{"compound": "Ag3TeS3Cl", "space_group": "R3m", "method": "DFT (PBE)", "density [g/cm³]": 4.691, "mean distance to the nearest neighbour [Å]": 2.494, "lattice constant a [Å]": 7.888, "lattice constant c [Å]": 11.48, "mean distance from Ag to its 4 nearest neighbours [Å]": 2.590}